Simulation summary

compound; space group; case; theory; total (electronic + ionic) dielectric constant
HfZnO3; No. 148; -; DFT-PBEsol; 19.9
Cd2Be2Se3Te; No. 5; -; DFT-PBEsol; 10.4
alpha-UNa2O4; -; shear strain of +4.5% between the [100] and [010] directions; DFT (r2SCAN); 10.3
Ca2OF2; P-3m1; -; DFT-PBEsol; 11.3
Li2CN2; No. 139; (001) biaxial strain, ε = +1%; DFT-PBEsol; 5.2
AlGa4AsN6; No. 146; -; DFT-PBEsol; 19.8
AuRbF6; No. 148; -; DFT-PBEsol; 5.2
InAlZnO4; R3m; -; DFT-PBEsol; 9.9